- Cs$_2$FeF$_5$ (No. 123): r²SCAN+U minimum Fe–F interatomic distance 1.92 angstrom, minimum Cs–F interatomic distance 3.11 angstrom
- FePd$_4$Ag (No. 47): r2SCAN Pd–Pd nearest-neighbor distance 2.64 angstrom, minimum Fe–Pd interatomic distance 2.71 angstrom, minimum Pd–Ag interatomic distance 2.79 angstrom
- CaYIr4Ge4 (P4/mmm): r2SCAN minimum Ir–Ge interatomic distance 2.44 angstrom, minimum Y–Ge interatomic distance 3.19 angstrom, minimum Ca–Ge interatomic distance 3.20 angstrom
- Pb$_2$Cd$_3$(SeO$_3$)$_4$I$_2$ (No. 13): r2SCAN minimum Se–O interatomic distance 1.68 angstrom, minimum Cd–O interatomic distance 2.28 angstrom, minimum Pb–O interatomic distance 2.41 angstrom, minimum Pb–I interatomic distance 3.45 angstrom
- Hg2PaBr4 (C2/m): r²SCAN+rVV10 minimum Pa–Br interatomic distance 2.70 angstrom, Hg–Hg nearest-neighbor distance 3.29 angstrom
- K$_2$CaVCl$_6$ (No. 225): r²SCAN+U+rVV10 minimum V–Cl interatomic distance 2.47 angstrom, minimum Ca–Cl interatomic distance 2.65 angstrom, minimum K–Cl interatomic distance 3.62 angstrom
- Sr$_2$AgAl$_7$ (No. 99): r2SCAN minimum Ag–Al interatomic distance 2.64 angstrom, Al–Al nearest-neighbor distance 2.65 angstrom, minimum Sr–Al interatomic distance 3.32 angstrom
- EuAgW$_2$O$_8$ (No. 12): r2SCAN minimum W–O interatomic distance 1.77 angstrom, minimum Eu–O interatomic distance 2.34 angstrom, minimum Ag–O interatomic distance 2.37 angstrom
- Li$_2$GeMoN$_4$ (No. 82): r2SCAN minimum Ge–N interatomic distance 1.85 angstrom, minimum Mo–N interatomic distance 1.85 angstrom, minimum Li–N interatomic distance 2.10 angstrom
- Y$_2$Sc$_2$Ga$_2$O (No. 139): r2SCAN minimum Sc–O interatomic distance 2.15 angstrom, minimum Y–O interatomic distance 2.59 angstrom, minimum Sc–Ga interatomic distance 2.94 angstrom
- Ca8N (Fm-3m): r2SCAN minimum Ca–N interatomic distance 2.49 angstrom, Ca–Ca nearest-neighbor distance 3.52 angstrom
- Tm$_3$Sb (No. 86): r²SCAN+rVV10 minimum Tm–Sb interatomic distance 3.08 angstrom